Simulation summary

amorphous Ga2O3, Ga atom (bonded to 4 O; to 5 O without the defect; 2.49 Å from the defect) at an O vacancy (charge +2; the missing O was bonded to 3 Ga; nearest metals Ga at 1.6 Å, Ga at 2.5 Å, Ga at 2.7 Å, Ga at 3.2 Å and Ga at 3.3 Å)
functional: r2SCAN
remark: not checked against measurements; a learned potential made the glass; without the cell's charged background, about 0.2 eV higher per unit of positive charge; with the core hole its sign may differ
Ga 1s binding energy shift in the initial-state approximation, relative to the Ga mean in the pristine film: 0.41 eV
initial-state contribution to the Ga 1s binding energy shift, referenced to the same atom with no defect present: 0.60 eV

clean m-HfO<sub>2</sub>(001), W atom (bonded to 6 F, and to O of the surface) of intact adsorbed WF6, coverage = 0.95/nm2
functional: PBEsol ΔSCF on r2SCAN+rVV10 geometries
remark: not checked against measurements; the surface is metastable, as it has a lower form; at best metastable, as a reacted form is lower; a bond of the surface opens; less sure, as electrons probably drifted into a level that the hole pulls down; less sure for a transition metal in a compound
E<sub>B</sub>(W 4f7/2) − E<sub>B</sub>(W 4f7/2 of W bonded to 6 F in gas-phase WF<sub>6</sub>): -2.47 eV